Simulation summary

Crystal & Space group & Theory & Remark & net spin moment [μB/atom] \\
\hline
TlSbO$_3$ & R3m & HSEsol & - & 0.00 \\
Sc$_{16}$PoTe$_8$S$_{15}$ & Cmm2 & HSEsol & - & 0.00 \\
Hf$_4$OsIrPd$_2$Sn$_2$AsTe & R3m & DFT (r2SCAN) & - & 0.00 \\
YTeF & P-6m2 & r2SCAN+rVV10 & - & 0.00 \\
Nb$_4$Pt$_4$In$_3$Ga & P-43m & DFT (PBEsol) & - & 0.00 \\
Pd$_2$PtAl$_6$ & Immm & DFT (r2SCAN) & - & 0.00 \\
Cu$_2$Cd$_5$ & Ibam & DFT (r2SCAN) & - & 0.00 \\
ScCoGe & P-62m & DFT (r2SCAN) & the magnetic order is undecided & 0.00 \\
BiPtTe & P-3m1 & DFT (r2SCAN) & - & 0.00 \\
Na2CdTe2 & Ibam & r2SCAN+rVV10 & - & 0.00 \\
Zr$_2$(CN$_2$)N$_2$ & P6$_3$/mmc & DFT (r2SCAN) & - & 0.00 \\
GeSi$_7$ & I-42m & hybrid DFT (HSE06) & - & 0.00 \\
Ca2Rh2Hg & Immm & DFT (r2SCAN) & the magnetic order is undecided & 0.05 \\
tetragonal double perovskite Ba$_2$YTaO$_6$ & - & DFT (r2SCAN) & - & 0.00 \\
cubic F24K8Mg7Ru & Pm-3m & r2SCAN+rVV10 & - & 0.00 \\
Zn$_2$V$_2$O$_7$ & P2$_1$/c & DFT (r2SCAN) & - & 0.00 \\